Calculated properties

Within TASK, a near-interface O vacancy in SiO2/Si3N4 (0.2 Å into the a-Si3N4 from interface 1) (remark: one site in one model; the carrier is trapped on other atoms nearby; the same calculation in HSE06 missed its lab check) is found to have a transition level above valence band of amorphous Si3N4 (0/-1) of 3.08 eV.
Within PBEsol on r2SCAN geometries, sulfur replacing tellurium at the intrinsic stacking fault on the (111) plane in ZnTe [F-43m] (in the q = 0 charge state) (remark: not checked against measurements) is found to have a segregation energy (on the site nearest the fault plane, negative if bound) of 0.016 eV and a segregation energy (on the lowest site near the fault, negative if bound) of 0.006 eV.
Within LAK ΔSCF on r2SCAN geometries, an O atom (neighbours Ga at 1.85 Å (which has 5 O), Zn at 2.10 Å (4 O), Zn at 2.10 Å (4 O), In at 2.17 Å (6 O); 2.37 Å from the defect) at interstitial H (charge -1; as H on metal; nearest metals In at 1.8 Å, Zn at 1.9 Å, Zn at 1.9 Å, Zn at 2.3 Å and Ga at 3.2 Å) in amorphous In-Ga-Zn oxide (In:Ga:Zn = 2:1:1) (remark: not checked against measurements; a learned potential made the glass; usually not the lowest form at this charge; without the cell's charged background, about 0.2 eV higher per unit of positive charge) is found to have a core-level O 1s binding-energy shift (relative to its element's mean in the defect-free film) of -0.10 eV.
Within DD-PBE0 on HSE06 geometries, a vacancy of In in bixbyite In2O3 [Ia-3] (charge -2, spin 1/2, on the In site with 6 O at a mean 2.19 Å, about C1 symmetry, nucleus: In with 6 O at 2.15 to 2.20 Å, 2.2 Å from the atom with the most spin) (remark: this charge is never the stable one) is found to have a quadrupole coupling eQVzz/h of ¹¹⁵In of 171 MHz and a net spin on the atom (in its Voronoi cell) of -0.006 electrons.
the gas-phase dissociative ionization e⁻ + MoCl5(NHMe) → MoCl4(NHMe) + Cl⁺ + 2 e⁻ was studied in PBE0-D3(BJ)//ωB97X-D3(BJ) (remark: not checked against measurements), where its thermochemical threshold energy at 0 K equals 14.27 eV.
gaseous SnCl3(OAc)⁻ (doublet, anion of: (acetato)trichlorotin) was studied in ωB97X-D3(BJ), where its Hirshfeld charge on the Sn atom equals 0.41 e, its least positive Hirshfeld charge on one Cl atom equals -0.35 e, its most positive Hirshfeld charge on one Cl atom equals -0.32 e, its Hirshfeld charge on the acetato ligand equals -0.38 e, its Hirshfeld spin population on the Sn atom equals 0.46 and its lowest Hirshfeld spin population on one Cl atom equals 0.09.
Within r²SCAN, H interstitial in amorphous In-Zn-O (In:Zn = 1:1) (site-averaged, EF at the CBM, relative to ½H2) (remark: a learned potential made the glass; not checked against measurements; some of its traps are shallow in r2SCAN, and may ionise in a larger cell) is found to have a formation energy (charge -1) of 0.98 eV and a formation energy (charge -1, counting only the hydride at -1) of 1.45 eV.
an Al atom dissolved interstitially in amorphous Ti35Al15N50 (largest interstitial voids as initial sites, relaxed, arithmetic mean over sites) was studied in PBEsol on r2SCAN geometries (remark: the same calculation in r2SCAN missed its lab check; a learned potential made the glass; single hops understate the barrier to diffusion), where its barrier of the easiest single hop equals 1.16 eV and its solution energy at the easiest hop's saddle (against bulk Al) equals 1.19 eV.